Computed values

| Crystal | Symmetry | Method | DOS near EF (about ±0.4 eV) [states/eV per atom] | Voigt–Reuss–Hill shear modulus [GPa] | Polycrystalline Young's modulus (Hill) [GPa] | Maximum zone-centre vibrational frequency of the computational cell [1/cm] | ν (Hill average) | Polycrystalline longitudinal elastic wave velocity vl [km s⁻¹] |
|---|---|---|---|---|---|---|---|---|
| LuLi3Ag2 | C2/m, #12 | DFT (PBEsol) | 0.526 | 15.21 | 40.62 | 343.6 | 0.335 | 3.160 |